Crystal, Space group, Case, Theory, Remark, Result
orthorhombic W2IrRh5, Amm2, -, GGA-PBEsol, -, density of states within about 0.4 eV of the Fermi level 0.676 states/eV per atom; shear modulus (Hill average) 166.2 GPa; Young's modulus (Hill average) 427.4 GPa; Poisson's ratio (Hill average) 0.285; longitudinal speed of sound in a polycrystal 5.881 km/s; transverse speed of sound in a polycrystal 3.222 km/s
tetragonal La2NiAl4Ge2, I4/mmm, -, PET-OMat-S (machine-learned potential), -, formation energy -0.63 eV/atom
trigonal ordered Hf0.25Ti0.75As0.5P0.5, P3m1, -, PET-MAD-S 1.6 (machine-learned potential), -, bulk modulus 125 GPa
tetragonal MgLaSn, I4/mmm, "(100) face, 9.1 Å thick film", r²SCAN, -, work function 3.42 eV
tetragonal Ti4NbRu5, P4/mmm, "(110) face, 8.7 Å thick film", r2SCAN+SOC, -, calculated band gap 0.00 eV
titanium(II) selenide (TiSe), -, "(11-20)-oriented slab, t ≈ 8 Å, outermost Se atoms replaced with Te", BLYP, -, density of states within about 0.2 eV of the Fermi level 0.932 states/eV per atom
orthorhombic Fe2GeO5, Cmcm, "(001) face, 14.2 Å thick film", r²SCAN, -, mean distance to the nearest neighbour 1.867 Å; distance between the film's outermost nuclei 12.56 Å; shortest distance between two atoms 1.736 Å
rhombohedral CaPd4Ga2Al, R-3m, "(10-10) face, 3.7 Å thick film", HSE, doubtful: it includes the strain energy of another functional's geometry, surface energy 1.20 J/m2
Rb3CrH6, Fm-3m, -, HISS, -, largest spin moment on one atom 2.443 μB
Rh2AgAu3Zn6, I4mm, -, GGA-PBEsol, -, density of states within about 0.4 eV of the Fermi level 0.266 states/eV per atom; shear modulus (Hill average) 42.02 GPa; Young's modulus (Hill average) 115.2 GPa; highest zone-centre vibration of the computed cell 241.8 cm⁻¹; energy of mixing from RhAu2Zn3 and RhAg2Zn3 in the P4/mmm structure -7.103 meV/atom; Poisson's ratio (Hill average) 0.371
SrMg2In9, P4/mmm, "neutral Mg-on-In antisite (site 4 of 4), 24-atom cell, from the pure elements", GGA-PBEsol, -, formation energy -0.04 eV
LaPt4Zn6, P-6m2, "Au substituting for Zn (11-fold site), 1 in 18", r²SCAN, -, density of states within about 0.4 eV of the Fermi level 0.348 states/eV per atom
monoclinic Mg2CdZn3S6, Cm, "neutral Cd interstitial (Cd_i), vs. pure elements, 24 atoms/cell", HSE, -, formation energy 3.47 eV
CuO, P42/mmc, "Au substituting for Cu, 1 in 16", r2SCAN+SOC, doubtful: it includes the strain energy of another functional's geometry, substitution energy 1.51 eV
tetragonal Mg4In4Sn, I4/mmm, "neutral Mg interstitial (Mg_i), 27 atoms per supercell", r²SCAN, -, density of states within about 0.4 eV of the Fermi level 0.356 states/eV per atom
tetragonal Na2CdSiSe4, I-42m, "(001) face, 9.9 Å thick film", HISS, doubtful: it includes the strain energy of another functional's geometry, surface energy 0.78 J/m2
CuBSe2, C2/m, "As substituting for Se (4-fold site), 1 in 16", OFR2, doubtful: it includes the strain energy of another functional's geometry, substitution energy 1.08 eV
tetragonal LiVN2, I-42d, "Zn-for-Li substitution (Zn_Li), on 1 of 8 sublattice sites", r²SCAN, -, lattice constant a 4.593 Å; lattice constant c 8.485 Å; mean distance from the doped site to its 4 nearest neighbours 2.040 Å; change in volume per atom -0.446 %
tetragonal PdNiCuSn, I-4m2, "Bi-for-Sn substitution (Bi_Sn), on 1 of 8 sublattice sites", HSE, -, density of states within about 0.4 eV of the Fermi level 0.346 states/eV per atom
hexagonal PtAg5, P-6m2, "Cu-for-Ag substitution (Cu_Ag) (site 2 of 3), on 1 of 20 sublattice sites", MS0, doubtful, density of states within about 0.4 eV of the Fermi level 0.352 states/eV per atom
CGe3, Pmmn, -, WC, doubtful: it includes the strain energy of another functional's geometry, formation energy 0.42 eV/atom
tetragonal Sr2MgCu3As4, P-4m2, -, GGA-PBEsol, -, density of states within about 0.4 eV of the Fermi level 0.163 states/eV per atom
orthorhombic HfNb2Sb, Cmcm, "(001) face, 5.3 Å thick film", HISS, doubtful: it includes the strain energy of another functional's geometry, surface energy 2.09 J/m2
LaScSe2, -, "(11-20)-oriented slab, film thickness ~12 Å, plane indexed on the ordered lattice", r²SCAN, -, work function 2.54 eV
tetragonal MnIr4Ga3, I4/mmm, -, AM05, -, density of states within about 0.4 eV of the Fermi level 0.330 states/eV per atom; spin polarisation near the Fermi level 53.99 %; largest spin moment on one atom 3.568 μB
monoclinic LaNi6Cu6, C2/m, "Au-for-Ni substitution (Au_Ni) (12-fold site), on 1 of 12 sublattice sites", HSE, -, substitution energy -0.47 eV
tetragonal YScIn2N4, P4mm, -, r²SCAN, -, calculated widest gap near the Fermi level 1.014 eV; calculated gap between filled and empty levels 1.014 eV
tetragonal La2BiO2, I4/mmm, "Mg-for-Bi substitution (Mg_Bi), with 20% magnesium", r²SCAN, -, density of states within about 0.4 eV of the Fermi level 0.211 states/eV per atom
1T-titanium disulphide, -, "Ni-for-Ti substitution (Ni_Ti), on 1 of 9 sublattice sites", rVV10, -, substitution energy 3.93 eV
tetragonal Zr4NiGe, I422, "(100) face, 13.0 Å thick film", HSE, -, calculated band gap 0.00 eV
orthorhombic Ti6W3Co2Ni, Cmmm, -, DFT-LDA, doubtful: it includes the strain energy of another functional's geometry, formation energy -0.22 eV/atom
triclinic Bi3Sb3Se4S2Te3, P1, -, B3LYP, -, calculated band gap 1.57 eV